CsNiBr3(11-20) surface in P63/mmc, film 11.1 angstroms in thickness | HSE06 | highest spin moment of any atom: 1.650 μB
RuIrCu2Al8 in P422, Ag_Cu (next to 8 Al and 2 Ru), 1/8 substitution | SevenNet-0 (machine-learned potential) | energy of substitution: 0.57 eV
CoSn2(101) surface in I4/mcm, film 6.1 angstroms in thickness | vdW-DF-C09 (remark: doubtful: it includes the strain energy of another functional's geometry) | surface energy γ: 1.15 J m-2
ordered In0.25Ga0.75Sb in Pm, v_Sb^{0} (site 1 of 4), 32-atom supercell | r2SCAN+D4 (remark: doubtful: the moment doesn't fit the electron count, so bands are partly filled on this k-mesh) | total spin moment per cell: 0.684 μB | highest spin moment of any atom: 0.140 μB
h-TiAl2, Li_Al (site 1 of 3), 1/24 substitution | HSE06 | energy of substitution: 0.79 eV
Ca2Cu4PtGe3 in C222, Al_Ge (4-fold site), 1/9 substitution | BEEF-vdW | energy of substitution: -0.57 eV
B2 VRu, Ir_V, 1/16 substitution | r2SCAN+SOC | density of states within about 0.4 eV of the Fermi energy: 1.141 states/eV per atom
NaCl-type ScSe, Ge_Sc, 1/16 substitution | WC | density of states within about 0.4 eV of the Fermi energy: 0.622 states/eV per atom
ordered Sc1.5In0.5HfN3 in Pm, Sc_Hf^{0} (site 1 of 2), 24-atom simulation cell, with respect to the elemental phases | r2SCAN+D3(BJ) (remark: doubtful: it includes the strain energy of another functional's geometry) | ΔEf: -0.74 eV
Y3GeTe2(10-10) surface in P-3m1, film 11.0 angstroms in thickness | r²SCAN | surface energy γ: 1.12 J m-2
TaPt2Se5Te in Cm | vdW-DF3-opt1 | density of states within about 0.4 eV of the Fermi energy: 0.330 states/eV per atom
YScO3 in Pnma, Te_Sc, 1/8 substitution | PBEsol | total spin moment per cell: 1 μB
Mg3Y3Rh2Zn(10-10) surface in P-62m, film 19.2 angstroms in thickness | r²SCAN | density of states within about 0.2 eV of the Fermi energy: 0.651 states/eV per atom
Nb4MoGe3(101) surface in I4/mcm, film 9.0 angstroms in thickness | PBEsol | surface energy γ: 2.14 J m-2
Si2C3 in Cm, N_C (site 6 of 6), 1/30 substitution | HSE06 | computed largest energy gap near the Fermi level: 1.240 eV | computed E_LUMO − E_HOMO: 1.240 eV | total spin moment per cell: 1 μB | highest spin moment of any atom: 0.352 μB
Sn3Bi6Sb2As in C2/m | LDA (remark: doubtful: it includes the strain energy of another functional's geometry) | SnBi2Sb–SnBi2As mixing energy (R-3m endmembers as reference): 3.976 meV/atom
YGa6(101) surface in P4/nbm, film 9.2 angstroms in thickness | HISS | E_vac − EF: 4.38 eV
Nb3Mo3SnGe in R3, Sb substituting for Sn, 1 in 4 | PBEsol | density of states within about 0.4 eV of the Fermi energy: 0.454 states/eV per atom
YFBr2, Te_Br in a sheet, 1/18 substitution | r2SCAN+rVV10 | total spin moment per cell: 1 μB | highest spin moment of any atom: 0.660 μB
WMo10(100) surface in C2/m, film 14.3 angstroms in thickness | r2SCAN+SOC | E_vac − EF: 4.30 eV
NaLi2Sb in Fm-3m, Li_Sb^{0}, 32-atom supercell | PBEsol (remark: doubtful: the moment doesn't fit the electron count, so bands are partly filled on this k-mesh) | computed E_LUMO − E_HOMO: 0.000 eV
Sn5BiSb4 in I4/mmm | HSE06 | computed energy band gap: 0.00 eV
Ca3TlN in Pm-3m, Na_Ca, 1/24 substitution | LDA (remark: doubtful) | density of states within about 0.4 eV of the Fermi energy: 0.685 states/eV per atom
ZrPt3Al2 in P63/mmc, Si_Al, 1/12 substitution | MACE-MPA-0 (machine-learned potential) | energy of substitution: 0.77 eV